Formula  Space group  Case  Method  Work function [eV]
V6MnGa (1 1 1)  Pm-3  a half layer of Ga termination above 3 V  DFT (r2SCAN)  3.8
Sc2ZrN (0 0 1)  Immm  Sc termination above ZrN  DFT (r2SCAN)  3.3
CrMnIr2  P4/mmm  (100) surface, ending in MnIr over CrIr  DFT (r2SCAN)  4.8